First-principles data

Formula, Symmetry, Theory, Magnetic moment [μB per atom]
Cr3O8, C2/m, r2SCAN+U+rVV10, 0.00